At the RPBE level, GeReS2Se2 [P3m1] shows a net spin moment of 0.13 μB per atom.